Task: estimate the PBEsol result for CuCoCl3I (P1).
Answer: speed of sound (longitudinal, polycrystalline) 1.969 km/s, polycrystalline transverse sound velocity 1.206 km/s and Debye temperature derived from elastic moduli 132.0 K

Q: What does WC give for rhombohedral Ga2YLaO6 (R32)?
A: The E_form is -2.74 eV/atom.

Task: estimate the PET-MAD-S 1.6 (machine-learned potential) result for the rhombohedral Zr2MgN(11-20) surface (R3m) (d_slab = 8.2 Å).
Answer: surface energy σ 1.71 J/m2

Q: What does rev-vdW-DF2 give for a neutral N vacancy (site 4 of 5) in In4Ga2N5As (P1) (24-atom cell, from the pure elements) (remark: doubtful: it includes the strain energy of another functional's geometry)?
A: The ΔE_f is 0.59 eV.